{"formula": "TlTc2O8", "sg": "P-1", "xc": "G0W0 with the Bethe-Salpeter equation (from r2SCAN)", "lowest direct excitonic transition energy from G₀W₀ and the Bethe–Salpeter equation [eV]": 3.04, "theoretical binding energy of the exciton associated with the optical gap [eV]": 0.94}
{"formula": "CuRb3Si4", "sg": "Pmmn, #59", "case": "Ni on the Cu site (Ni_Cu)", "xc": "r2SCAN, against HSE06's band edges", "donor level below the CBM [eV]": 1.30, "dopant acceptor level above the VBM [eV]": 0.96, "trap depth of the deepest defect level, relative to the nearest band edge [eV]": 0.66}
{"formula": "NiRu3Pt3", "sg": "Pnma", "xc": "r2SCAN", "D_calc [g/cm3]": 16.04, "E_compound − E_competing phases [meV per atom]": 56, "cohesive energy [eV atom⁻¹]": 5.81, "Fermi-level density of states [per eV per atom]": 0.84}
{"formula": "Ti10ON10", "sg": "P4/mmm", "xc": "r2SCAN", "D_calc [g/cm3]": 4.74, "cohesive energy [eV atom⁻¹]": 6.58, "Fermi-level density of states [per eV per atom]": 0.289}
{"formula": "SiAs2O5", "sg": "Cmc2_1, #36", "xc": "HSEsol", "magnetization M [μB/atom]": 0.0}
{"formula": "Pt17ZnS36", "sg": "P2/m, #10", "xc": "HSE06+D3", "maximum on-site magnetic moment [μ_B]": 0.19, "saturation magnetisation μ_0M_s [T]": 0.01}
{"formula": "ZrCoSe", "sg": "P4/nmm, #129", "xc": "r2SCAN+rVV10", "enthalpy of formation [eV atom⁻¹]": -0.7}
{"formula": "Ca2ZnGeO5", "sg": "Pnma", "xc": "HSE06", "theoretical band gap E_g [eV]": 3.5}
{"formula": "AlZnMgAgTe4", "sg": "I-4, #82", "xc": "the study of doping limits (r2SCAN+rVV10, against HSE06's band edges)", "Fermi-level limit for hole doping, measured upward from the top of the valence band [eV]": 0.50, "CBM energy minus n-type Fermi-level pinning energy [eV]": 1.10}
{"formula": "Cs2ZnSnSe4", "sg": "I-42m", "xc": "r2SCAN+rVV10", "magnetization M [μB/atom]": 0.0}
{"formula": "Cs4HgBr3", "sg": "P4/mmm", "xc": "r2SCAN+rVV10", "enthalpy of formation [eV atom⁻¹]": -1.6}
{"formula": "Zr2GeSi3", "sg": "Amm2, #38", "xc": "r2SCAN", "D_calc [g/cm3]": 5.48, "E_compound − E_competing phases [meV per atom]": 11, "cohesive energy [eV atom⁻¹]": 5.52, "Fermi-level density of states [per eV per atom]": 0.23}
{"formula": "Zr2Sc2Mg2N3", "sg": "P-3m1, #164", "xc": "r2SCAN", "enthalpy of formation [eV atom⁻¹]": -1.4}
{"formula": "CuLiCs2Te2", "sg": "Pccm, #49", "xc": "HSE06+D3", "enthalpy of formation [eV atom⁻¹]": -1.0}
{"formula": "Sc6TeO12", "sg": "R-3, #148", "case": "neutral missing O atom (v_O)", "xc": "r2SCAN", "change in net spin moment caused by a single vacancy [μ_B]": 0.00}
{"formula": "PdInSb", "sg": "Aem2", "xc": "r2SCAN", "K_0 [GPa]": 91}
{"formula": "BiAl2Te4", "sg": "P-4n2", "xc": "r2SCAN+rVV10", "enthalpy of formation [eV atom⁻¹]": -0.3}
{"formula": "Ir3Al5Bi4O18", "sg": "P2, #3", "xc": "r2SCAN", "D_calc [g/cm3]": 7.87, "E_compound − E_competing phases [meV per atom]": 103, "cohesive energy [eV atom⁻¹]": 5.24}
{"formula": "Ga3AlN4", "sg": "Cmc21", "xc": "a calculation of effective masses (r2SCAN on HSE06's structure, without spin-orbit coupling)", "avg. m_h* [m_0]": 1.70, "m_h* along the lightest direction [m_0]": 1.44, "maximum eigenvalue of the hole effective-mass tensor [m_0]": 1.97, "m*_DOS,h [m_0]": 2.26, "splitting between the top two valence bands at the VBM [eV]": 0.03, "minimum VB1–VB2 splitting over states near the VBM [eV]": 0.00}
{"formula": "Ga5IrHf(101) slab", "sg": "P4/mmm, #123", "xc": "r2SCAN", "E_surf [J/m2]": 1.1}
{"formula": "Hf30AuSbC15TeBr28(001) slab", "sg": "Cm, #8", "xc": "the study of adsorption in HSE06+D4 (starting from r2SCAN's structures)", "energy of adsorption of hydrogen from D4-corrected HSE06 [eV]": -0.59, "E_ads of OH (HSE06+D4) [eV]": 0.10, "ΔΔE_ads(H − OH) with the D4-corrected HSE06 hybrid functional [eV]": -0.69}
{"formula": "YNi4Zn", "sg": "F-43m", "xc": "r2SCAN", "D_calc [g/cm3]": 8.05, "E_compound − E_competing phases [meV per atom]": 16, "cohesive energy [eV atom⁻¹]": 4.37, "Fermi-level density of states [per eV per atom]": 0.62}
{"formula": "Ge4Se9", "sg": "Pca2_1, #29", "xc": "HSE06+D3", "theoretical band gap E_g [eV]": 2.2}
{"formula": "Nb4TiHf2C5", "sg": "P-3m1, #164", "case": "neutral missing C atom (v_C), C-rich", "xc": "r2SCAN", "formation enthalpy [eV]": 1.7}